First-principles data

ZrHfO<sub>4</sub> in Pc, point defect Y<sub>Zr</sub>, polar orthorhombic phase, Hf and Zr in alternate (001) planes, charge +1, spin 1, about C1 symmetry, nucleus: Zr with 7 O at 2.08 to 2.19 Å, 2.13 Å from the atom with the most spin by HSE06 hybrid DFT (remark: a lower, rearranged state exists; the isotropic part lacks core polarization) => axial ⁹¹Zr hyperfine coupling b (A∥ = a + 2b) -0.34 MHz